Calculated properties

LDA gives AlIn<sub>3</sub>N<sub>3</sub>As (Pm) (biaxially strained by +2.4% in the (100) plane, cell otherwise fixed) a strain energy per atom of 15.70 meV/atom and an average of the two in-plane principal stresses (tension taken as positive) of 6.014 GPa.
MACE-MPA-0+D3(BJ) (machine-learned potential) gives wurtz-stannite Ag2HgGeS4 (Pmn21) a frequency of the lowest Γ-point optical mode (negative values denote imaginary frequencies) of 18.87 1/cm.
PBEsol predicts that Cu<sub>10</sub>RuCo (Pm) has a volume per atom of 11.5 Å3/atom.
HSE06 predicts that Ga4SbAs3 (P63mc) (on the lattice of Ga4SbP3) has a calculated energy gap of 1.22 eV. When GaAs0.75Sb0.25 (alloy, F-43m) is measured, the band gap is 1.08 eV (film, 300 K, photoemission).
SevenNet-l3i5 (machine-learned potential) gives RhCdTe (F-43m) a volume per atom of 22.0 Å3/atom.
PBEsol predicts that Tl2Cu3Se4 (Fmmm) has a volumetric mass density of 7.817 g/cm3, a mean nearest-neighbour distance of 2.565 Å, a lattice parameter a of 6.020 Å, a lattice parameter b of 10.86 Å, a cell parameter along the c axis of 11.89 Å and a ⟨d⟩ from the Cu site to its 4 NNs of 2.417 Å.
PBEsol predicts that Ni2CuSn2 (P3m1) has an enthalpy of formation of -0.23 eV atom⁻¹.
r²SCAN gives Ag<sub>4</sub>FeSc<sub>5</sub> (P4/mmm) a calculated energy gap of 0.00 eV.
MACE-MPA-0 (machine-learned potential) predicts that V5Ni (P63/mmc) (+5.4% shear strain between [1-100] and [0001]) has a strain energy per atom of 5.269 meV/atom and a shearing stress of 2.393 GPa.
HSE12s predicts that CoGe (P6<sub>3</sub>/mmc) (initialized in the wurtzite phase) (remark: doubtful: it includes the strain energy of another functional's geometry) has a relative energy E<sub>rel</sub> (reference: C2/m structure) of 592.7 meV/atom.
PBEsol gives MoWC (Pca2<sub>1</sub>) (+0.8% uniaxial deformation along [001]) a volume per atom of 12.3 Å3/atom.
HSE06 gives Ti2Ni4ZnAl (P-3m1) an enthalpy of formation of -0.41 eV atom⁻¹.